Simulation summary

Q: What does r²SCAN+rVV10 give for a C atom (bonded to H and 3 F) of intact adsorbed CHF3 on bare m-HfO2(-111) surface (coverage 0.76 per nm²)?
A: The C–H bond length is 1.10 Å, the distance from C to its nearest bonded F neighbour is 1.32 Å, the d_max(C–F) is 1.38 Å and the height z (z = 0 at the top heavy atom of the adsorbate-free surface) is 1.7 Å.

Q: What does r²SCAN+rVV10 give for a C atom (in C11H24N3Zr; bonded to H, 2 C and Zr; one of 5 alike) of reacted ZrCp(NMe2)3 (turned into C11H24N3Zr (with H from the slab, on O)) on anatase TiO2(001) hydroxylated to 4.7 terminal OH groups/nm² (coverage 0.78 per nm²) (remark: the real surface's full reconstruction is left out; other products may be lower)?
A: The C–H bond length is 1.08 Å, the shortest C–C bond length is 1.41 Å, the max. C-C bond distance is 1.42 Å, the C–Zr bond length is 2.52 Å and the height z (z = 0 at the top heavy atom of the adsorbate-free surface) is 3.7 Å.

Task: estimate the r²SCAN+rVV10 result for a C atom (bonded to H, 2 C and Pt) of intact adsorbed Pt(MeCp)Me3 on OH-terminated amorphous InGaZnO4 (6.9 OH nm⁻²) (coverage 0.86 per nm²) (remark: one small patch, and a learned potential made the glass; the surface is metastable, as it has a lower form; partly dissociated, with a bond stretched by over 18%; a bond of the surface opens).
Answer: C–H bond length 1.08 Å, shortest C–C bond length 1.41 Å, max. C-C bond distance 1.45 Å, C–Pt bond length 2.43 Å and height z (z = 0 at the top heavy atom of the adsorbate-free surface) 2.5 Å